Computed values

PBEsol run on InMgPd2 in P4/mmm finished: mean atomic volume = 16.4 Å³ per atom
PBEsol run on HfNb2Sb in Cmcm, (001) surface, 5.3 Å film finished: DOS within ~0.2 eV of EF = 1.070 states/eV per atom
r2SCAN run on AgF4Pd in C2/m, (100)-oriented surface, 7.1-Å-thick slab finished: computed band gap Eg = 0.00 eV
r2SCAN run on As2K in C2/m, (010)-oriented surface, 10.9-Å-thick slab finished: γ_surf = 0.40 J m⁻²
LDA run on Ag5Pt in P4/mmm, neutral Pt-site vacancy, Pt-rich environment, 24 atoms per supercell (remark: doubtful: it includes the strain energy of another functional's geometry) finished: E_f = 1.39 eV
HSE06 run on CuSbSe3Sn in P2_1/m, (010)-oriented surface, 8.0-Å-thick slab (remark: doubtful: it includes the strain energy of another functional's geometry) finished: γ_surf = 0.14 J m⁻²
BLYP run on O8P2ScV in C2/m, neutral O-site vacancy (site 2 of 3), 36-atom host supercell, chemical potentials taken from the elemental phases (remark: doubtful: it includes the strain energy of another functional's geometry) finished: E_f = 3.75 eV
PBEsol run on K2O8SSe in P1 finished: transverse elastic wave velocity in the polycrystal = 1.845 km s⁻¹, θD from elastic constants = 239.8 K
PBEsol run on I3Pt in P321 finished: DOS within ~0.4 eV of EF = 0.749 states/eV per atom
r2SCAN+D3(BJ) run on CGeSiSn in Pmm2, (010)-oriented surface, 13.2-Å-thick slab finished: DOS within ~0.2 eV of EF = 0.196 states/eV per atom
HSE06 run on C2Hf2SiZr2 in Cmcm finished: mean atomic volume = 15.7 Å³ per atom
HISS run on HfPbS4Sr in Cmmm (remark: doubtful) finished: electron band mass = 0.27 m₀
HSEsol run on CoTi4Zn3 in P4/mmm, (110)-oriented surface, 6.4-Å-thick slab (remark: doubtful) finished: WF = 4.09 eV
r2SCAN run on Pd5Sc4Zr in P4/mmm, substitutional Mg on the Sc site (site 2 of 2), 25% Mg-doped finished: a-axis lattice constant = 3.214 Å, unit cell dimension c = 17.00 Å, average bond length at the dopant site (8 nearest neighbors) = 2.794 Å, relative change in volume per atom = -2.576 %
r2SCAN run on Mg3Sc4Ru in P4/mmm, neutral Ar interstitial, 32-atom cell finished: max. displacement of host atoms = 0.421 Å
v2-sregTM run on Ca2AgIn in Fm-3m, (110) surface, 7.9 Å film finished: WF = 3.39 eV